* dissociation of adsorbed Ir(CH2CHCH2)(CO)3 to adsorbed Ir(CH2CHCH2)(CO)2 and CO on the Ir(111) surface with NH preadsorbed at a coverage of 5.6 nm⁻², supercell area of 1.61 nm²: harmonic transition-state theory on optB88-vdW//rev-vdW-DF2 (remark: the same calculation in rev-vdW-DF2 missed its lab check on clean surfaces' barriers; a bond is so stretched that an adsorbate may be little more than its pieces; a ligand is bound by another atom than usual; the layer rearranges into a higher form than its reference, and a lower one may exist; an adsorbed state may be short-lived; the layer has a lower arrangement that the search missed; the search may have missed a lower arrangement of the layer; may be too fast, as any rise to the separated fragments isn't counted) log10 of the forward rate coefficient in s⁻¹ at 200 °C 12.6, log10 of the forward rate coefficient in s⁻¹ at 300 °C 12.6, log10 of the forward rate coefficient in s⁻¹ at 400 °C 12.6
* the reaction HCHO* → CH2* + O* on Ru(0001) precovered with 1.9 (Cp) per nm², 1.59 nm² cell: harmonic transition-state theory on RPBE//rev-vdW-DF2 log10 of the forward rate coefficient in s⁻¹ at 200 °C 3.9, log10 of the forward rate coefficient in s⁻¹ at 300 °C 5.5, log10 of the forward rate coefficient in s⁻¹ at 400 °C 6.7, common logarithm of the rate constant of the back reaction in s⁻¹ per site, at 300 °C and unit coverages -2.0